Computed values

Crystal  Symmetry  Functional  Mean electron mass [m_e]
La2CoCrO6  R-3  r2SCAN+U  1.50
monoclinic C15H13BrN2O  P2_1, monoclinic  r2SCAN+rVV10  7.60
tetragonal CaHfO3  P4/mbm, tetragonal  DFT (r2SCAN)  0.56
monoclinic CuO12P4Zn  C2/c, monoclinic  DFT (r2SCAN)  29.00